AlTeF7 [C2/m]; r2SCAN+rVV10; calculated density 3.43 g/cm^3; decomposition energy (negative if stable) 50 meV/atom; atomisation energy per atom 4.32 eV per atom
MgIn14TcO24 [No. 2]; r²SCAN; shear modulus 65 GPa; E 173 GPa
Lu5CdSc5SiO18 [No. 7]; r²SCAN; ΔEf -3.53 eV per atom
Ca4HfP2Se3 [No. 166]; r2SCAN+rVV10; bulk modulus 68 GPa
Ca15PtSn16O48 [No. 1]; B3LYP; mean atomic volume 13.7 Å^3/atom
CaNi3B2 (11-21) [No. 191], no spin; GGA-PBEsol; specific surface energy 1.77 J/m^2
Bi2Hf31Ti11O88 [No. 1]; r²SCAN; ΔEf -3.52 eV per atom
Lu2HfSnS6 (010) [No. 26], another cut; r2SCAN+rVV10; specific surface energy 0.24 J/m^2
Ti2Co5Al [No. 141]; r²SCAN; mean atomic volume 12.3 Å^3/atom
radium nitrate (Ra(NO3)2) [No. 62], (201) face; r2SCAN+rVV10; specific surface energy 0.32 J/m^2
Ba2CdN2 (110) [No. 139]; r²SCAN; specific surface energy 0.39 J/m^2
Cr11FeSi24 [C222]; r²SCAN; ΔEf -0.21 eV per atom
NaCa2Ta3O10 [No. 4]; r²SCAN; calculated density 6.16 g/cm^3; decomposition energy (negative if stable) 32 meV/atom; atomisation energy per atom 6.76 eV per atom
ZrTiFeNiSb2 [No. 160]; r2SCAN+rVV10; ΔEf -0.62 eV per atom
Li2Sr2Sn2Te5 [No. 164]; evGW0 from r2SCAN; evGW0 direct band gap 1.47 eV
Nb3SeS3 [No. 176]; r2SCAN+rVV10, Reuss's bound at 300 K; BR (300 K, r2SCAN) 80.9 GPa